bcc indium(001) slab, 5.7 Å thick film | DFT-PBEsol | work function 3.9 eV [experimental value: In (I4/mmm): work function 4.2 eV (clean surface in vacuum)]
Ru, (0001) film, about 13 Å thick, with Fe for the outermost Ru | DFT-PBEsol | work function 4.6 eV
WMoN2 (space group Imm2), (100) surface, 8.6 Å film | rev-vdW-DF2 | work function 4.7 eV
PdTaNbS₆ (space group #8), two-dimensional crystal, 2 layers thick | rev-vdW-DF2 | work function 5.7 eV
alpha-Sn (space group Fd-3m), (111) surface, 15.1 Å film, hydrogen-capped | DFT-PBEsol | work function 4.5 eV
indium monotelluride, slab cut parallel to the (001) plane, ≈9 Å thick, In → Cd substitution at the outermost In sites | DFT (r2SCAN) | work function 4.4 eV
Ni₂AuAg(010) slab (space group #12), 6.9 Å thick film | DFT (LDA) | work function 4.8 eV
zirconium cobalt hydride(100) slab (space group #63), 3.5 Å thick film | DFT-PBE | work function 3.6 eV
NbSSe, two-dimensional crystal | DFT (r2SCAN) (remark: doubtful) | work function 6.0 eV
CaF2-type nickel disilicide(110) slab, 7.7 Å thick film | DFT-PBE | work function 4.6 eV [experimental value: NiSi2 (Fm-3m): work function 5.03 eV]
Hf₂ZrWC₄(010) slab (space group #12), 6.4 Å thick film | DFT-PBEsol | work function 3.7 eV
NbWS₄ (space group #8), two-dimensional crystal, number of layers: 1 | DFT-PBE | work function 5.9 eV